cubic spinel zinc gallate, substitutional Na impurity at the Zn site, substitution level 1/8 by optB86b-vdW (remark: doubtful: the moment doesn't fit the electron count, so bands are partly filled on this k-mesh) -> calculated widest band gap in the vicinity of the Fermi level 2.716 eV, calculated occupied-unoccupied gap 0.000 eV
Hf₄Al₃ (Cmmm), neutral Hf vacancy (15-fold site), Al-rich case, periodic cell with 28 atoms by rev-vdW-DF2 (remark: doubtful: it includes the strain energy of another functional's geometry) -> ΔEf 3.24 eV